{"compound": "La2Ni4GeAs3", "space_group": "P-4m2, no. 115", "method": "r2SCAN meta-GGA", "quadrupole coupling size (Ge) [MHz]": 60.8, "highest NQR line (Ge) [MHz]": 10.1}
{"compound": "C24H32N2NiO10", "space_group": "P-1, no. 2", "method": "r2SCAN+rVV10", "quadrupole coupling size (Ni) [MHz]": 8.33, "highest NQR line (Ni) [MHz]": 4.56}